First-principles data

With r2SCAN+rVV10, we obtain for Al (110) [Fm-3m] deposited on Lu2Ti2O7 (110) [Fd-3m] (remark: this method failed a lab check: work of separation) a work per unit area to separate the interface into two free surfaces of 0.911 J/m². With r2SCAN+rVV10, we obtain for I-42d CaGeN2(101) on P21/c La2Si2O7(001) a work per unit area to separate the interface into two free surfaces of 2.54 J/m² and a d_min (film–substrate) of 1.93 Å.